compound	symmetry	system	functional	remark	result
Ta2Pd3Pt3	Pmmm	-	PBEsol	without LO-TO splitting	highest optical phonon frequency at Γ 205 cm⁻¹
tetragonal Au1 K5 O2 Pt1	P4/mmm	-	r²SCAN	-	unit cell dimension a 5.285 Å; lattice parameter c 9.133 Å; D_calc 4.033 g/cm^3; average nearest-neighbor distance 2.553 Å
monoclinic As2 B2 In3 Sb3	Cm	-	r²SCAN	-	mean atomic volume 25 A^3/atom
Ba2SrTi3O9	Cm	+1.5% shear strain between [001] and [100]	rigid-ion Morse (force field)	doubtful	elastic strain energy 1.127 meV atom⁻¹; σ_shear 1.915 GPa
hexagonal Cu6 Mn1 Mo1	P-6m2	-	r²SCAN	not the ground state	density of states N(E) averaged over approximately EF ± 0.2 eV 0.552 states/eV per atom; spin polarisation in the vicinity of the Fermi level -18.65 %; highest spin magnetic moment among all atomic sites 4.120 μ_B
trigonal S4 Sn2 Te2 Zr1	P-3m1	under uniaxial strain of -1.5% in the [11-20] direction	HSE06	-	density of states N(E) averaged over approximately EF ± 0.2 eV 0.183 states/eV per atom
Li4Sc2Al2Se3S5	P1	-	PBEsol	-	computed band-gap energy 2.7 eV
trigonal Au5 In2 Sn2	P-3m1	0.5 GPa	LDA	doubtful	density of states N(E) averaged over approximately EF ± 0.2 eV 0.334 states/eV per atom
monoclinic Co2 Cu5 Ni5	C2/m	+0.75% (001) biaxial strain	PBEsol	-	mean atomic volume 11 A^3/atom
tetragonal Mo5 Nb2	I4/mmm	-	r²SCAN	-	D_calc 9.721 g/cm^3; average nearest-neighbor distance 2.744 Å; unit cell dimension a 3.186 Å; lattice parameter c 22.40 Å; Nb-site bond length averaged over the 8 nearest neighbours 2.786 Å
trigonal Cu2 Ge1 Sb2 Sr1	P-3m1	-	PET-MAD-S 1.6 (machine-learned potential)	-	bulk modulus K 50 GPa
tetragonal Cu1 Mg2 Zr1	I4/mmm	-	LAK	-	density of states N(E) averaged over approximately EF ± 0.2 eV 0.430 states/eV per atom